Computed values

Crystal  System  Method  O-O distance at the transition state, a bond that the reaction breaks [Å]  Lower limit of the imaginary vibrational frequency at the transition state [cm⁻¹]
free sheet of graphene  etch step O2(g) → 2 O (each on 2 C) (O2 breaking its O-O bond), surface area of 1.30 nm² per cell  r2SCAN+rVV10  1.90  414